According to DFT (r2SCAN), Fe3WB4 [Pc] has a volume of 8.9 A^3/atom. At the SevenNet-l3i5 (machine-learned potential) level, a neutral N vacancy in Zr3CN [R3m] (35-atom cell, from the pure elements) shows a formation energy E_f of 3.10 eV. At the r²SCAN+D3(BJ) level, an ultrathin sheet of Mo3Nb2S7Se3 [Cm] (2 layers) shows a cleavage energy Ecl of 0.49 J/m^2. At the DFT (r2SCAN) level, GaAlLiSc2 [Pmc2_1] shows a volume of 19.7 A^3/atom. At the DFT (PBEsol) level, Al4CuNi2Pt [P4mm] shows a volume of 12.7 A^3/atom. According to DFT (r2SCAN), In substituting for Pb (site 2 of 2) in Pb2ZrTiO6 [R3m] (1 in 8) has a lattice parameter along the a axis of 5.728 Å, a c of 14.27 Å, an average nearest-neighbor distance at the 3-coordinate dopant site of 2.262 Å and a volume change per atom of -0.083 %. According to DFT (PBEsol), neutral antisite magnesium on the zirconium sublattice in AgPdZrMg [F-43m] (32-atom cell) has a D(E) averaged from about 0.4 eV below to about 0.4 eV above EF of 0.628 states/eV per atom. At the r²SCAN+D3(BJ)-ATM level, a neutral strontium vacancy in InSrGeH [P3m1] (36-atom cell) (remark: doubtful: the moment doesn't fit the electron count, so bands are partly filled on this k-mesh) shows a net spin magnetic moment per cell of 0.750 μ_B and a maximum local spin moment of 0.087 μ_B. At the HSEsol level, a (11-20)-oriented BaLiP surface [P6_3/mmc] (9.0 Å film) shows an IP of 3.22 eV. At the r²SCAN+D3(BJ) level, a neutral fluorine vacancy (6-fold site) in LuFr3F6 [I4/m] (30-atom cell, from the pure elements) (remark: doubtful: it includes the strain energy of another functional's geometry) shows a formation energy E_f of 6.69 eV. According to DFT (r2SCAN), an ultrathin sheet of MoSnSe4 [Cm] (4 layers) has a D(E) averaged from about 0.2 eV below to about 0.2 eV above EF of 0.399 states/eV per atom. According to r²SCAN+rVV10, MnMo2V6 [C2/m] has a volume of 13.3 A^3/atom. At the DFT (r2SCAN) level, a (010)-oriented ZnCa5O6 surface [C2/m] (10.0 Å film) shows a CBM depth below vacuum of 1.10 eV. At the DFT (PBEsol) level, VPd2Au [R3m] shows a lowest optical phonon frequency at Γ (imaginary shown as negative) of 46.55 cm^-1. At the DFT (r2SCAN) level, a (110)-oriented L21 InAu2Y surface (7.3 Å film) shows a mean nearest-neighbour distance of 2.972 Å, an extent of the slab's atomic coordinates along the surface normal of 5.114 Å and a smallest interatomic separation of 2.953 Å. According to DFT (r2SCAN), a neutral O interstitial in Ta2W2VC5 [I4/mmm] (50-atom cell) (remark: doubtful: the cells may differ in a second way, such as a distortion that only some of them made, so their differences needn't come from the stated change) has a displacement d_max of the most displaced host atom of 0.291 Å. According to DFT (r2SCAN), Pt4ScMgSi2 [Amm2] has a D(E) averaged from about 0.4 eV below to about 0.4 eV above EF of 0.284 states/eV per atom. At the DFT (PBEsol) level, Ni2MnSc2 [C2/m] shows a D(E) averaged from about 0.4 eV below to about 0.4 eV above EF of 0.956 states/eV per atom and a maximum local spin moment of 2.888 μ_B. According to DFT (r2SCAN), Ga substituting for Ge in Zn2GeO4 [R-3] (1 in 6) has a lattice parameter along the a axis of 14.24 Å, a c of 9.517 Å, an average nearest-neighbor distance at the 4-coordinate dopant site of 1.833 Å and a volume change per atom of 0.199 %. According to DFT (PBEsol), substitutional carbon on the zinc site in wurtzite zinc(II) sulfide [P6_3mc] (1 in 24) has an energy of substitution of 6.18 eV. At the DFT (PBEsol) level, a neutral magnesium vacancy in GaPt5Mg [P4/mmm] (28-atom cell) shows a D(E) averaged from about 0.4 eV below to about 0.4 eV above EF of 0.809 states/eV per atom. At the DFT (r2SCAN) level, a (010)-oriented ordered Mg0.5Hg0.5Se surface [Cm] (6.4 Å film) shows a theoretical direct gap Eg,dir of 1.905 eV. According to DFT (r2SCAN), Zn4RuLa2 [P4/nmm] has a formation energy of -0.40 eV per atom. According to hybrid DFT (HSE06), a neutral silver vacancy (next to 2 Zn) in Zn2Ag5Ca2 [P4/mmm] (36-atom cell, from the pure elements) (remark: doubtful: it includes the strain energy of another functional's geometry) has a formation energy E_f of 0.45 eV. According to PBEsol+DMFT, Sb substituting for Mn (next to 8 Mn) in Mn3Si [Fm-3m] (1 in 24) has a long-time d-shell moment in the paramagnet (maximum over sites) of 2.303 μ_B and a largest instantaneous d-electron local moment of 2.750 μ_B. According to DFT-LDA, Ga8PtNiIr2Sr4 [Cm] (remark: doubtful: it includes the strain energy of another functional's geometry) has an energy of mixing ΔE_mix (reference states: Sr2IrPtGa4 and Sr2IrNiGa4, both in space group Amm2) of 0.890 meV atom⁻¹. At the EV93 level, a (10-10)-oriented Sn2TaTi3 surface [P-3m1] (12.1 Å film) shows a D(E) averaged from about 0.2 eV below to about 0.2 eV above EF of 0.939 states/eV per atom. According to TM, a neutral Sc interstitial in ScAlGe [P4/nmm] (24-atom cell) has a D(E) averaged from about 0.4 eV below to about 0.4 eV above EF of 0.538 states/eV per atom. According to hybrid DFT (HSE06), substitutional chromium on the zinc site in ZnGa2O4 (zinc gallate) [I4_1/amd] (1 in 4) (remark: doubtful: the cell's symmetry or starting geometry may have kept it from a lower structure) has a theoretical maximum bandgap in the neighbourhood of the Fermi energy of 1.570 eV and a theoretical E_LUMO − E_HOMO of 1.570 eV. According to DFT (r2SCAN), a (001)-oriented monoclinic sodium antimony disulfide surface [C2/c] (8.5 Å film) has a γ_surf of 0.23 J/m^2. At the hybrid DFT (HSE06) level, substitutional lead on the iridium site in IrLaSiN [P4/nmm] (1 in 8) shows a D(E) averaged from about 0.4 eV below to about 0.4 eV above EF of 0.265 states/eV per atom. At the hybrid DFT (HSE06) level, the neutral oxygen interstitial in IrSr3N3 [P6_3/m] (28-atom cell) shows a D(E) averaged from about 0.4 eV below to about 0.4 eV above EF of 0.421 states/eV per atom.